When an O atom (bonded to 1 In, 1 Ga and 1 Zn; 3.78 Å from the defect) at interstitial H (charge -1; as a hydroxyl; nearest metals Ga at 2.3 Å, Ga at 2.4 Å, Ga at 3.0 Å, Ga at 3.0 Å and Ga at 3.1 Å) in low-density a-InGaZnO4 model with ρ = 5.53 g·cm⁻³ is calculated with r2SCAN (remark: such values missed their lab check; a learned potential made the glass; metals trap two of the electrons, and in HSE06 such forms are almost never as stable as charge +1; includes a lasting rearrangement of the glass), the quadrupole coupling C_Q of ¹⁷O is 5.41 MHz and the field-gradient asymmetry η is 0.66.

We ran RPBE//rev-vdW-DF2 on the surface reaction CH3CCH* → CH3CC* + H* on the Si-terminated PtSi(011) surface (axes b < a < c) (remark: not checked against measurements) and found that its reaction energy (each species adsorbed separately) is 0.31 eV.

When CF on an unpassivated Si(100) wafer surface, p(2×2) with buckled dimers (adsorbed as the whole molecule, 0.85 per square nanometre) is calculated with RPBE-D3//r2SCAN+rVV10 (remark: the same calculation in r2SCAN+rVV10 missed its lab check; at best metastable, as a reacted form is lower in r2SCAN+rVV10), the adsorption energy (negative if bound) is -3.11 eV.

We ran transition-state theory on optB88-vdW//r2SCAN+rVV10 on the reaction HfCl4 → HfCl3* + Cl* at a full inhibitor layer of ethanol (bound by EtOH → C2H5O* + ½ H2; 5.4 per nm²) on bare Co(0001) (1.47 nm² cell, gas at 10 Pa) (remark: not checked against measurements; from a constrained structure, not a true saddle; the inhibitors move aside, over an unknown barrier; the product can fall back, so it assumes a further step that takes 1 s; the top may be a constrained point on the way into the layer; with estimated vibrations) and found that its log10 of the net rate per site in s⁻¹, ignoring competing reactions (150 °C) is -6.4, its log10 of the net rate per site in s⁻¹, ignoring competing reactions (250 °C) is -7.6 and its log10 of the net rate per site in s⁻¹, ignoring competing reactions (350 °C) is -8.3.

When a surface Ru atom (bonded to H and 9 Ru, and to Si of the adsorbate; 0.1 Å above the adsorbate-free surface's top heavy atom; one of 2 alike) beside reacted SiH2(NHtBu)2 (split into C8H21N2Si (on Ru) and H (on Ru)) on bare Ru(0001) (coverage 0.63 per nm²) is calculated with RPBE ΔSCF on r2SCAN+rVV10 geometries (remark: its lab check passed, but had no case like this; other products may be lower), the core-level Ru 3d5/2 binding energy (from the Fermi level, calibrated to one measured line) is 279.62 eV and the core-level Ru 3d5/2 binding-energy shift (relative to the substrate's own line) is -0.37 eV.

We ran HSE06 + Boltzmann transport with a constant mean free path on jacutingaite (HgPt2Se3) (r²SCAN geometry) (remark: the same calculation in r2SCAN missed its lab check; this method found a gap on its coarse mesh, which may be false) and found that its ordinary weak-field Hall coefficient at 295 K (negative if electron-like) (field along a) is -13.1 ×10⁻¹⁰ m³/C, its ordinary weak-field Hall coefficient at 295 K (negative if electron-like) (field along c) is -43.2 ×10⁻¹⁰ m³/C and its ordinary weak-field Hall coefficient at 295 K (negative if electron-like) (averaged over directions) is -23.1 ×10⁻¹⁰ m³/C.

When the reaction O-H* + SiMe3(NMe2) → O-SiMe3* + HNMe2 (SiMe3(NMe2) = (dimethylamino)trimethylsilane) on methyl-terminated amorphous SiO2 with residual OH (2.8 Si-CH3 and 1.4 OH per nm²), a model of SiOCH (A = 1.45 nm², P = 10 Pa) is calculated with transition-state theory on optB88-vdW//r2SCAN+rVV10 (remark: r2SCAN+rVV10 missed its lab check on sticking probabilities; one patch of a glass that a learned potential made; the slab may have a lower form), the log10 of the net rate per site in s⁻¹, ignoring competing reactions (150 °C) is 2.0, the log10 of the net rate per site in s⁻¹, ignoring competing reactions (250 °C) is 1.2, the log10 of the net rate per site in s⁻¹, ignoring competing reactions (350 °C) is 0.7 and the log10 of the net rate per site in s⁻¹, ignoring competing reactions (450 °C) is 0.3.

We ran r2SCAN-D4//ωB97X-D3(BJ) on the gas-phase dissociation CoMe(CO)4 → CoMe(CO)3 + CO (remark: not checked against measurements; a ground state's spin is unsure) and found that its bond dissociation energy at 0 K is 1.54 eV.